First-principles data

SCAN+rVV10 run on Co2PdNi9 in P4/mmm finished: net spin moment = 0.9 μB/atom